r²SCAN run on YB in Pnma finished: ωp = 1.00 eV, rms Fermi velocity ⟨v_F²⟩^(1/2) = 1.79 ×10⁵ m/s, ρλ = 98.2 ×10⁻¹⁶ Ω m², lowest plasma frequency ωp = 0.75 eV, largest intraband plasma frequency = 1.35 eV, ρλ product along the best axis = 63.6 ×10⁻¹⁶ Ω m²
r²SCAN run on Ni12GaSi3 in P4/mmm finished: ωp = 2.03 eV, rms Fermi velocity ⟨v_F²⟩^(1/2) = 1.71 ×10⁵ m/s, ρλ = 24.9 ×10⁻¹⁶ Ω m², lowest plasma frequency ωp = 1.94 eV, largest intraband plasma frequency = 2.07 eV, ρλ product along the best axis = 23.0 ×10⁻¹⁶ Ω m²
r²SCAN run on Zr5Sn2C3 in R-3m finished: ωp = 4.37 eV, rms Fermi velocity ⟨v_F²⟩^(1/2) = 6.80 ×10⁵ m/s, ρλ = 18.3 ×10⁻¹⁶ Ω m², lowest plasma frequency ωp = 2.74 eV, largest intraband plasma frequency = 4.99 eV, ρλ product along the best axis = 14.3 ×10⁻¹⁶ Ω m²
r²SCAN run on YRuCu in Imma finished: ωp = 4.25 eV, rms Fermi velocity ⟨v_F²⟩^(1/2) = 4.60 ×10⁵ m/s, ρλ = 13.2 ×10⁻¹⁶ Ω m², lowest plasma frequency ωp = 3.45 eV, largest intraband plasma frequency = 5.43 eV, ρλ product along the best axis = 8.05 ×10⁻¹⁶ Ω m²
r²SCAN run on Mg2Pd2Zn3 in C2/m finished: ωp = 6.10 eV, rms Fermi velocity ⟨v_F²⟩^(1/2) = 9.29 ×10⁵ m/s, ρλ = 13.0 ×10⁻¹⁶ Ω m², lowest plasma frequency ωp = 4.69 eV, largest intraband plasma frequency = 7.20 eV, ρλ product along the best axis = 9.89 ×10⁻¹⁶ Ω m²
r²SCAN run on La5AgIn4 in P4/mmm finished: ωp = 3.11 eV, rms Fermi velocity ⟨v_F²⟩^(1/2) = 4.44 ×10⁵ m/s, ρλ = 25.8 ×10⁻¹⁶ Ω m², lowest plasma frequency ωp = 2.84 eV, largest intraband plasma frequency = 3.24 eV, ρλ product along the best axis = 23.5 ×10⁻¹⁶ Ω m²
r²SCAN run on SrCa3Rh in Pm-3m finished: ωp = 3.21 eV, rms Fermi velocity ⟨v_F²⟩^(1/2) = 4.15 ×10⁵ m/s, ρλ = 22.8 ×10⁻¹⁶ Ω m², degree of spin polarization of the current = -38 %
r²SCAN run on Ca3Ag4In7 in C2/m finished: ωp = 4.19 eV, rms Fermi velocity ⟨v_F²⟩^(1/2) = 6.50 ×10⁵ m/s, ρλ = 19.7 ×10⁻¹⁶ Ω m², lowest plasma frequency ωp = 3.62 eV, largest intraband plasma frequency = 4.99 eV, ρλ product along the best axis = 14.4 ×10⁻¹⁶ Ω m²
r²SCAN run on Zr9W4Ni in P63/mmc finished: ωp = 1.92 eV, rms Fermi velocity ⟨v_F²⟩^(1/2) = 1.78 ×10⁵ m/s, ρλ = 26.0 ×10⁻¹⁶ Ω m², lowest plasma frequency ωp = 1.84 eV, largest intraband plasma frequency = 2.07 eV, ρλ product along the best axis = 22.3 ×10⁻¹⁶ Ω m²
r²SCAN run on Ca2Rh3PdAs4 in P-4m2 finished: ωp = 4.07 eV, rms Fermi velocity ⟨v_F²⟩^(1/2) = 4.38 ×10⁵ m/s, ρλ = 14.2 ×10⁻¹⁶ Ω m², lowest plasma frequency ωp = 2.86 eV, largest intraband plasma frequency = 4.56 eV, ρλ product along the best axis = 11.2 ×10⁻¹⁶ Ω m²
r²SCAN run on NiIr5Zn6 in Cmmm finished: ωp = 6.11 eV, rms Fermi velocity ⟨v_F²⟩^(1/2) = 6.19 ×10⁵ m/s, ρλ = 9.07 ×10⁻¹⁶ Ω m², lowest plasma frequency ωp = 5.69 eV, largest intraband plasma frequency = 6.65 eV, ρλ product along the best axis = 7.93 ×10⁻¹⁶ Ω m²
r2SCAN+rVV10 run on Ac2Ni2I in P-6m2 finished: ωp = 2.50 eV, rms Fermi velocity ⟨v_F²⟩^(1/2) = 2.93 ×10⁵ m/s, ρλ = 24.3 ×10⁻¹⁶ Ω m², lowest plasma frequency ωp = 1.40 eV, largest intraband plasma frequency = 2.90 eV, ρλ product along the best axis = 18.7 ×10⁻¹⁶ Ω m²
r2SCAN+rVV10 run on La4AuSe2S in P2/m finished: ωp = 2.66 eV, rms Fermi velocity ⟨v_F²⟩^(1/2) = 3.03 ×10⁵ m/s, ρλ = 23.7 ×10⁻¹⁶ Ω m², lowest plasma frequency ωp = 2.19 eV, largest intraband plasma frequency = 3.25 eV, ρλ product along the best axis = 16.5 ×10⁻¹⁶ Ω m²
r²SCAN run on Ba3Sr3Ag2Au in P-62m finished: ωp = 2.09 eV, rms Fermi velocity ⟨v_F²⟩^(1/2) = 2.80 ×10⁵ m/s, ρλ = 33.7 ×10⁻¹⁶ Ω m², lowest plasma frequency ωp = 1.86 eV, largest intraband plasma frequency = 2.49 eV, ρλ product along the best axis = 25.3 ×10⁻¹⁶ Ω m²
r²SCAN run on ScCo4Al3 in P4/mmm finished: ωp = 3.29 eV, rms Fermi velocity ⟨v_F²⟩^(1/2) = 5.37 ×10⁵ m/s, ρλ = 25.0 ×10⁻¹⁶ Ω m², lowest plasma frequency ωp = 2.44 eV, largest intraband plasma frequency = 3.65 eV, ρλ product along the best axis = 20.8 ×10⁻¹⁶ Ω m²
r²SCAN run on TaAlGe in F222 finished: ωp = 4.55 eV, rms Fermi velocity ⟨v_F²⟩^(1/2) = 6.45 ×10⁵ m/s, ρλ = 16.3 ×10⁻¹⁶ Ω m², lowest plasma frequency ωp = 4.45 eV, largest intraband plasma frequency = 4.71 eV, ρλ product along the best axis = 15.8 ×10⁻¹⁶ Ω m²
r²SCAN run on La2NiCu3Si4 in P-4m2 finished: ωp = 4.82 eV, rms Fermi velocity ⟨v_F²⟩^(1/2) = 6.42 ×10⁵ m/s, ρλ = 13.8 ×10⁻¹⁶ Ω m², lowest plasma frequency ωp = 4.76 eV, largest intraband plasma frequency = 4.95 eV, ρλ product along the best axis = 13.5 ×10⁻¹⁶ Ω m²
r2SCAN+U run on K8Li3Cr4O16 in P1 finished: ωp = 0.15 eV, rms Fermi velocity ⟨v_F²⟩^(1/2) = 0.24 ×10⁵ m/s, ρλ = 546 ×10⁻¹⁶ Ω m², lowest plasma frequency ωp = 0.05 eV, largest intraband plasma frequency = 0.23 eV, ρλ product along the best axis = 247 ×10⁻¹⁶ Ω m²
r²SCAN run on La3YNi2 in C2/m finished: ωp = 2.08 eV, rms Fermi velocity ⟨v_F²⟩^(1/2) = 2.33 ×10⁵ m/s, ρλ = 29.1 ×10⁻¹⁶ Ω m², lowest plasma frequency ωp = 1.38 eV, largest intraband plasma frequency = 2.84 eV, ρλ product along the best axis = 17.3 ×10⁻¹⁶ Ω m²
r²SCAN run on Ba4AgIn in P4/mmm finished: ωp = 2.36 eV, rms Fermi velocity ⟨v_F²⟩^(1/2) = 3.62 ×10⁵ m/s, ρλ = 35.4 ×10⁻¹⁶ Ω m², lowest plasma frequency ωp = 1.10 eV, largest intraband plasma frequency = 2.78 eV, ρλ product along the best axis = 25.9 ×10⁻¹⁶ Ω m²
r2SCAN+rVV10 run on Ce2BiN in P4/nmm finished: ωp = 1.25 eV, rms Fermi velocity ⟨v_F²⟩^(1/2) = 1.67 ×10⁵ m/s, ρλ = 82.0 ×10⁻¹⁶ Ω m², lowest plasma frequency ωp = 0.43 eV, largest intraband plasma frequency = 1.50 eV, ρλ product along the best axis = 58.4 ×10⁻¹⁶ Ω m²
r²SCAN run on ScMg2Ag in F-43m finished: ωp = 3.93 eV, rms Fermi velocity ⟨v_F²⟩^(1/2) = 4.78 ×10⁵ m/s, ρλ = 16.5 ×10⁻¹⁶ Ω m²
r²SCAN run on ZrCuZn3 in P21/m finished: ωp = 3.61 eV, rms Fermi velocity ⟨v_F²⟩^(1/2) = 4.33 ×10⁵ m/s, ρλ = 17.5 ×10⁻¹⁶ Ω m², lowest plasma frequency ωp = 2.93 eV, largest intraband plasma frequency = 4.57 eV, ρλ product along the best axis = 11.2 ×10⁻¹⁶ Ω m²
r²SCAN run on TiRhPdCu in F-43m finished: ωp = 3.43 eV, rms Fermi velocity ⟨v_F²⟩^(1/2) = 4.06 ×10⁵ m/s, ρλ = 18.3 ×10⁻¹⁶ Ω m²